DFT results

compound; symmetry; method; C44 [GPa]; isotropic Poisson ratio (VRH); vL (polycrystal) [km s⁻¹]; shear sound speed (polycrystalline) [km s⁻¹]; θD from the mean sound velocity [K]
CoPt₅; #123; EAM (force field); 86.25; 0.383; 4.241; 1.844; 255.3